1. B2 NiTi (space group Pm-3m): RPA@r²SCAN (remark: doubtful: it includes the strain energy of another functional's geometry) formation energy -0.3 eV per atom; vs measured: formation enthalpy -67 kJ/mol, or -0.347 eV/atom (B2)
2. TiMoTaO6 (space group P-31c): r2SCAN formation energy -2.8 eV per atom